Computed values

r2SCAN+D3(BJ) run on SnGeC2 (Cmmm) finished: calculated energy gap = 1.97 eV
DFT (LDA) run on Sn2Ag (R-3m, rhombohedral) finished: density of states within about 0.2 eV of the Fermi energy = 0.440 states/eV per atom, ⟨vF⟩ = 10.05 10⁵ m/s
DFT (LDA) run on MgCu2O4 (I4_1/amd, tetragonal) finished: calculated Eg (direct) = 0.668 eV
DFT (LDA) run on In4AsP3 (Pm-3m) finished: bulk modulus K = 85 GPa
DFT-PBEsol run on Ga2Cu2ScY (P-3m1, trigonal), at 9 GPa finished: cell volume per atom = 16.0 Å^3/atom
DFT-r2SCAN run on LuO2 (C2/m, monoclinic) finished: largest normal-mode wavenumber at the simulation cell's Brillouin-zone center = 914.2 cm^-1
rSCAN run on AuCaBa3 (Pm-3m, cubic) finished: density of states within about 0.2 eV of the Fermi energy = 0.968 states/eV per atom
HSE06+D3(BJ) run on WSCl4 (P-1, triclinic), at 0.5 GPa (remark: without LO-TO splitting) finished: highest optical phonon frequency at Γ = 594 cm^-1
optPBE-vdW run on Cd5ZnSe6 (C2, monoclinic) finished: cell volume per atom = 25.9 Å^3/atom
DFT-r2SCAN run on ordered Sn0.8Ge0.1Si0.1 (I-4, tetragonal) finished: density of states within about 0.4 eV of the Fermi energy = 0.038 states/eV per atom, largest normal-mode wavenumber at the simulation cell's Brillouin-zone center = 323.7 cm^-1, energy of mixing ΔE_mix (reference states: Ge9Si and Sn9Si, both in space group I-4) = 10.22 meV/atom
TASK run on BiAlCa2O6 (I4/m, tetragonal) finished: electron effective mass m* = 0.49 m₀
MACE-MPA-0 (machine-learned potential) run on Sc2LaNC2 (P-3m1, trigonal) finished: heat of formation = -0.51 eV atom⁻¹